HSE06@PBE gives the (010) surface of Ga2GeSiO7 (space group Cm) (4.1 Å film) an EA of 5.36 eV.
PBEsol predicts that a neutral Ni vacancy in TiNi2Al (space group Fm-3m) (32-atom cell) has a density of states within about 0.4 eV of the Fermi energy of 0.799 states/eV per atom.
PBEsol gives an atomically thin sheet of BiSbTe₃ a calculated largest spacing between adjacent energy levels near the Fermi level of 0.777 eV and a calculated HOMO-LUMO energy gap ΔEHL of 0.777 eV.
PET-OMat-S (machine-learned potential) gives CoCu3 (space group Fm-3m) an elastic stiffness coefficient c11 of 145.6 GPa, an elastic stiffness coefficient c12 of 151.7 GPa and an elastic stiffness coefficient c44 of 113.1 GPa.
PBE+D3(BJ) gives a sheet of Sb2SeTe2 (space group R3m) (1 layer) a ΔHf of -0.07 eV per atom.
PBEsol gives WCrN₂ (space group P3m1, #156) (remark: doubtful) a density of states within about 0.4 eV of the Fermi energy of 0.578 states/eV per atom.
revPBE gives the (110) surface plane of copper (space group Fm3̄m, #225) (7.6 Å thick) a surface formation energy of 1.78 J/m^2. When Cu (Fm-3m) is measured, the mean surface energy is 1.7 J/m² (solid-vapor).
r2SCAN predicts that the (100) surface of KH2N (space group P42/ncm) (5.0 Å film) has a surface formation energy of 0.13 J/m^2.
LDA gives Nb₆PbSi (space group Pm3̄, #200) a ΔHf of -0.15 eV per atom.
PBEsol gives the (0001) surface of TaCo3 (space group R-3m) (10.3 Å film) a density of states within about 0.2 eV of the Fermi energy of 0.914 states/eV per atom, a spin polarization around the Fermi energy of -56.60 % and a largest on-site spin moment of 1.075 μ_B.
PBE gives the point defect V_Al⁰ in yttrium orthoaluminate (space group R32, #155) (40-atom cell, chemical potentials of the pure elements) an E_f of 8.86 eV.
PBE0@PBE gives Zn substituting for Ga in a sheet of GaS (1 in 18) (remark: doubtful) an EA of 5.37 eV.
PBE predicts that the point defect Ge_Si⁰ (site 7 of 9) in ordered Ge₀.₁Si₀.₉ (space group Cm, #8) (30 atoms per supercell) has an average outward displacement of the defect's nearest neighbors of 0.043 Å and a max. displacement of host atoms of 0.045 Å.
PBEsol gives Sr2AlTaO6 (space group P4/mmm) a V/N of 12.0 Å³/atom.
PBEsol predicts that the point defect Nb_Ti in Heusler TiFe₂Sn (space group Fm3̄m, #225) (dopant: Nb, 12.5%) has an a of 5.972 Å, an average distance from the dopant site to its 8 nearest neighbors of 2.586 Å and a lattice volume change on a per-atom basis of 0.700 %.
PBEsol gives ordered Hf₀.₅Zr₀.₅Zn (space group Cmm2, #35) a V/N of 17.6 Å³/atom.
PW91 gives ordered Sn₀.₂₅Si₀.₅Ge₀.₂₅ (space group Fmm2, #42) a V/N of 26.3 Å³/atom.
r2SCAN+D3(BJ) predicts that the (11-20) surface of InGaPAs (space group P3m1) (6.2 Å film) has an ionization potential (IP) of 5.63 eV.
PBEsol predicts that the point defect Si_B in a sheet of boron nitride (biaxially strained in plane by +1.6%, doped at 1 in 16) has an a of 2.544 Å, a thickness between the outermost atoms of 0.931 Å, an average distance from the dopant site to its 3 nearest neighbors of 1.716 Å and a relative variation of the area per atom of 0.000 %.
r2SCAN gives the (112̄0) surface plane of wurtzite zinc sulfide (space group P6₃mc, #186) (3.8 Å thick) a surface formation energy of 0.42 J/m^2.
HSE06 predicts that an atomically thin sheet of magnesium titanate has an EA of 1.14 eV.
PBE gives the (11-20) surface of ScTlS2 (space group P63/mmc) (7.6 Å film) an EA of 2.90 eV.
PBEsol predicts that the point defect Sb_In⁰ (next to 4 As) in In₃As₂Sb (space group P3m1, #156) (24-atom cell, chemical potentials of the pure elements) (remark: doubtful) has an E_f of 1.40 eV.
PBE predicts that a neutral P-on-As antisite (site 2 of 5) in In6PAs5 (space group P3m1) (36-atom cell, from the pure elements) has an E_f of 0.00 eV.